compound	system	theory	remark	number of contacts per unit area between film Al and electrode Ru atoms [per nm²]	closest Al(film)···Ru(electrode) contact [Å]	average Al(film)–Ru(electrode) bond length [Å]
slab of hexagonal wurtzite AlN(0001) in contact on both sides with the (0001) surface of short-circuited ruthenium electrodes	16 cation planes thick, hcp Ru strained to fit the film, abrupt single-domain model, at the interface that the polarization points toward	r2SCAN+rVV10	not checked against measurements	24.0	2.62	2.86